Within DFT-PBEsol, a 2D form of TaVNb2S8 (remark: doubtful: it includes the strain energy of another functional's geometry) is found to have a mixing energy relative to isostructural TaNbS4 and VNbS4 sheets of 0.620 meV/atom.